Computed values

Calculations on the SrNi$_2$Ge$_2$ (001) surface in I4/mmm with the study of adsorption in the RPA (on RPBE's orbitals and structures) yield a RPA site energy difference for adsorbed H (atop minus most favorable other site) of 0.15 eV.

With the study of adsorption in the RPA (on RPBE's orbitals and structures), we obtain for the Ca$_2$Pt$_2$Sb (11$\bar{1}$) surface in C2/c a RPA site energy difference for adsorbed H (atop minus most favorable other site) of -0.03 eV.